monoclinic B₅As₃Sb₂ in #5, (1 0 0) face, 11.7 Å thick | TM | EA 4.97 eV